Computed values

crystal & symmetry & system & method & remark & result \\
\hline
rock-salt SrO & Fm-3m & -1% uniaxial strain along [001] & SCAN & - & strain energy per atom 0.966 meV/atom; applied uniaxial stress (σ > 0 for tension) -1.765 GPa \\
K$_{2}$TaNbO$_{6}$ & R3m & -1.5% biaxial strain in the (11-20) plane & PBE & - & strain energy per atom 5.008 meV/atom; mean in-plane stress σ$_{∥}$ (positive = tensile) -4.123 GPa \\
Ti2Ni & Fd-3m & +2.4% uniaxial strain along [001] & MEAM (force field) & - & strain energy per atom 3.314 meV/atom; applied uniaxial stress (σ > 0 for tension) 2.946 GPa \\
KLaSn$_{2}$O$_{6}$ & P4/mmm & +3% biaxial strain in the (001) plane & SevenNet-l3i5 (machine-learned potential) & - & strain energy per atom 21.22 meV/atom; mean in-plane stress σ$_{∥}$ (positive = tensile) 7.845 GPa \\
β-tridymite SiO$_{2}$ & - & +0.75% shear strain between [0001] and [1-100] & CHGNet 0.3.0 (machine-learned potential) & - & strain energy per atom 0.117 meV/atom; stress in shear 0.290 GPa \\
zinc blende InAs & - & -1.2% biaxial strain in the (111) plane & PW91 & doubtful: it includes the strain energy of another functional's geometry & strain energy per atom 9.971 meV/atom \\
PBr3 & P63 & -0.5% biaxial strain in the (0001) plane & rev-vdW-DF2 & - & strain energy per atom 0.147 meV/atom; mean in-plane stress σ$_{∥}$ (positive = tensile) -0.066 GPa \\
NaLaZr$_{2}$O$_{6}$ & I-42m & +2% biaxial strain in the (001) plane, other dimensions held & PBE & - & strain energy per atom 10.34 meV/atom; mean in-plane stress σ$_{∥}$ (positive = tensile) 6.019 GPa \\
Si & Ia-3 & +3% biaxial strain in the (001) plane & LDA & - & strain energy per atom 18.84 meV/atom; mean in-plane stress σ$_{∥}$ (positive = tensile) 5.693 GPa \\
W2Mo2S5Se3 & P3m1 & -1.5% biaxial strain in the (0001) plane & PBE+D3(BJ) & - & strain energy per atom 7.359 meV/atom; mean in-plane stress σ$_{∥}$ (positive = tensile) -4.254 GPa \\
MgZn$_{2}$O$_{3}$ & P3m1 & -1.5% biaxial strain in the (10-10) plane & PBEsol & - & strain energy per atom 3.132 meV/atom; mean in-plane stress σ$_{∥}$ (positive = tensile) -2.618 GPa \\
Ag$_{5}$CuSn$_{2}$ & Pmm2 & -3% biaxial strain in the (100) plane, other dimensions held & PET-OMAD-S (machine-learned potential) & - & strain energy per atom 23.17 meV/atom; mean in-plane stress σ$_{∥}$ (positive = tensile) -7.703 GPa \\
B$_{3}$PSb$_{2}$ & P3m1 & +2% biaxial strain in the (0001) plane, other dimensions held & SevenNet-0 (machine-learned potential) & - & strain energy per atom 11.61 meV/atom; mean in-plane stress σ$_{∥}$ (positive = tensile) 5.418 GPa \\
Ga4Al4NP7 & Cm & +1.2% shear strain between [001] and [010] & PBE & - & strain energy per atom 0.386 meV/atom; stress in shear 0.525 GPa \\
PbSrHfNbO$_{6}$ & F-43m & -0.5% biaxial strain in the (001) plane & MACE-MPA-0 (machine-learned potential) & - & strain energy per atom 0.723 meV/atom; mean in-plane stress σ$_{∥}$ (positive = tensile) -1.649 GPa \\
Ga$_{4}$P$_{3}$As & Cm & -3% uniaxial strain along [010] & GFN1-xTB (tight binding) & - & strain energy per atom 6.675 meV/atom; applied uniaxial stress (σ > 0 for tension) -3.203 GPa \\
Cd$_{2}$SeS & P-4m2 & +2% uniaxial strain along [100] & Stillinger-Weber (force field) & - & strain energy per atom 2.914 meV/atom; applied uniaxial stress (σ > 0 for tension) 1.738 GPa \\
Sr2RuTaO6 & P4/mmm & +2.25% uniaxial strain along [110], other dimensions held & SevenNet-l3i5 (machine-learned potential) & - & strain energy per atom 5.530 meV/atom; applied uniaxial stress (σ > 0 for tension) 5.899 GPa \\
Tl$_{4}$O$_{3}$ & - & sheet, +2% biaxial strain in its plane & PBEsol & - & strain energy per atom 1.819 meV/atom; mean in-plane stress (σ$_{xx}$ + σ$_{yy}$)/2 (negative in compression) 1.190 N/m \\
CdZnS$_{2}$ & P3m1 & -0.5% biaxial strain in the (0001) plane & PET-OMat-S (machine-learned potential) & - & strain energy per atom 0.378 meV/atom; mean in-plane stress σ$_{∥}$ (positive = tensile) -0.528 GPa \\
Ruddlesden-Popper Sr$_{2}$TiO$_{4}$ & I4/mmm & -1.5% biaxial strain in the (100) plane & rigid-ion Morse (force field) & - & strain energy per atom 4.234 meV/atom; mean in-plane stress σ$_{∥}$ (positive = tensile) -3.345 GPa \\
ZrRuN$_{2}$ & R-3m & +1.2% shear strain between [0001] and [1-100] & r2SCAN & - & strain energy per atom 0.994 meV/atom; stress in shear 2.489 GPa \\
TaNbP$_{2}$ & Imm2 & -1.6% biaxial strain in the (001) plane & SevenNet-l3i5 (machine-learned potential) & - & strain energy per atom 9.531 meV/atom; mean in-plane stress σ$_{∥}$ (positive = tensile) -5.933 GPa \\
TaNbCN & P-6m2 & -1% biaxial strain in the (0001) plane & PET-MAD-S 1.6 (machine-learned potential) & - & strain energy per atom 3.897 meV/atom; mean in-plane stress σ$_{∥}$ (positive = tensile) -5.674 GPa \\